Simulation summary

| Compound | Symmetry | Case | Functional | Result |
|---|---|---|---|---|
| InZr2Te4 | C2/m | - | r2SCAN | least plasma energy over polarisations 1.30 eV; ratio of the second-greatest to the greatest of the three principal plasma energies 0.89; share of sunlight that a flat surface absorbs 64 %; transmittance of daylight through a film 200 nm thick 1 %; plasmonic quality −ε1/ε2 at 555 nm 0.00; reflectance at 555 nm 26 % |
| TbMnSi | P4/nmm | wavelength: 633, thickness: 10 | r2SCAN | least plasma energy over polarisations 1.10 eV; ratio of the second-greatest to the greatest of the three principal plasma energies 0.82; reflectance at 633 nm 50 %; plasmonic quality −ε1/ε2 at 633 nm 0.00; lightness L* 75; redness a* 1 |
| Sr2NiSi | R3m | wavelength: 555, thickness: 200 | PBEsol | least plasma energy over polarisations 0.79 eV; ratio of the second-greatest to the greatest of the three principal plasma energies 1; reflectance at 555 nm 50 %; plasmonic quality −ε1/ε2 at 555 nm 0.50; lightness L* 75.8; redness a* 0.00 |
| CsNa6Hg4 | P4/mmm | - | r2SCAN | least plasma energy over polarisations 2.45 eV; ratio of the second-greatest to the greatest of the three principal plasma energies 0.80; share of sunlight that a flat surface absorbs 43 %; transmittance of daylight through a film 10 nm thick 59 %; plasmonic quality −ε1/ε2 at 350 nm 0.27; reflectance at 350 nm 38 % |
| RbSrNb2O6 | P4/mmm | - | r2SCAN+rVV10 | least plasma energy over polarisations 3.78 eV; ratio of the second-greatest to the greatest of the three principal plasma energies 0.97; share of sunlight that a flat surface absorbs 53 %; transmittance of daylight through a film 10 nm thick 98 %; plasmonic quality −ε1/ε2 at 633 nm 0.00; reflectance at 633 nm 0.00 % |
| La2SnO2 | I4/mmm | - | r2SCAN+rVV10 | least plasma energy over polarisations 0.66 eV; ratio of the second-greatest to the greatest of the three principal plasma energies 1; share of sunlight that a flat surface absorbs 51 %; transmittance of daylight through a film 10 nm thick 90 %; plasmonic quality −ε1/ε2 at 633 nm 0.00; reflectance at 633 nm 40 % |
| Sr5Hg2 | C2/c | wavelength: 555, thickness: 200 | PBEsol | least plasma energy over polarisations 1.58 eV; ratio of the second-greatest to the greatest of the three principal plasma energies 0.92; width of the clear window above the lowest plasmon 0.00 eV; reflectance at 555 nm 63 %; plasmonic quality −ε1/ε2 at 555 nm 1.01; lightness L* 83 |
| Y2BiO2 | I4/mmm | - | r2SCAN+rVV10 | least plasma energy over polarisations 0.29 eV; ratio of the second-greatest to the greatest of the three principal plasma energies 1; share of sunlight that a flat surface absorbs 45 %; transmittance of daylight through a film 10 nm thick 95 %; plasmonic quality −ε1/ε2 at 633 nm 0.00; reflectance at 633 nm 65 % |
| anti-ThCr2Si2-type Er2BiO2 | - | - | r2SCAN | least plasma energy over polarisations 0.28 eV; ratio of the second-greatest to the greatest of the three principal plasma energies 1; share of sunlight that a flat surface absorbs 45 %; transmittance of daylight through a film 10 nm thick 95 %; plasmonic quality −ε1/ε2 at 633 nm 0.15; reflectance at 633 nm 66 % |
| MgHf3N4 | Pm-3m | - | r2SCAN | least plasma energy over polarisations 6.70 eV; ratio of the second-greatest to the greatest of the three principal plasma energies 1; share of sunlight that a flat surface absorbs 31 %; transmittance of daylight through a film 10 nm thick 69 %; plasmonic quality −ε1/ε2 at 633 nm 0.93; reflectance at 633 nm 52 % |
| Ca4LaTe5 | I4/m | - | r2SCAN | least plasma energy over polarisations 2.48 eV; ratio of the second-greatest to the greatest of the three principal plasma energies 0.90; share of sunlight that a flat surface absorbs 78 %; transmittance of daylight through a film 10 nm thick 88 %; plasmonic quality −ε1/ε2 at 633 nm 0.00; reflectance at 633 nm 15 % |
| Sr2Y3Te6 | C2/m | - | r2SCAN+rVV10 | least plasma energy over polarisations 2.26 eV; ratio of the second-greatest to the greatest of the three principal plasma energies 0.94; share of sunlight that a flat surface absorbs 74 %; transmittance of daylight through a film 10 nm thick 73 %; plasmonic quality −ε1/ε2 at 633 nm 0.00; reflectance at 633 nm 21 % |
| MgPd5Te | P4/mmm | wavelength: 500, thickness: 10 | r2SCAN | least plasma energy over polarisations 3.00 eV; ratio of the second-greatest to the greatest of the three principal plasma energies 0.74; reflectance at 500 nm 61 %; plasmonic quality −ε1/ε2 at 500 nm 0.57; lightness L* 83; redness a* 0.00 |
| Cu2TeSe2 | C2/m | wavelength: 555, thickness: 200 | PBEsol | least plasma energy over polarisations 2.88 eV; ratio of the second-greatest to the greatest of the three principal plasma energies 0.79; reflectance at 555 nm 57 %; plasmonic quality −ε1/ε2 at 555 nm 0.63; lightness L* 80.1; redness a* -1 |
| Sr4V3O10 | I4/mmm | - | r2SCAN | least plasma energy over polarisations 0.28 eV; ratio of the second-greatest to the greatest of the three principal plasma energies 1; share of sunlight that a flat surface absorbs 68 %; transmittance of daylight through a film 10 nm thick 93 %; plasmonic quality −ε1/ε2 at 633 nm 0.00; reflectance at 633 nm 11 % |
| potassium hexaboride (KB6) | Pm-3m | - | r2SCAN | least plasma energy over polarisations 4.56 eV; ratio of the second-greatest to the greatest of the three principal plasma energies 1; share of sunlight that a flat surface absorbs 42 %; transmittance of daylight through a film 10 nm thick 96 %; plasmonic quality −ε1/ε2 at 800 nm 4.13; reflectance at 800 nm 85 % |